First-principles data

1. Ni1 Pt3 W1, thin (010)-oriented layer, ca. 14 Å thick, in the ordered crystal's own setting: DFT (r2SCAN) electron work function 5.3 eV
2. CdAl4As4Se (space group R3m), (11-20) surface, 6.1 Å film: hybrid DFT (HSE06) calculated bandgap 1.1 eV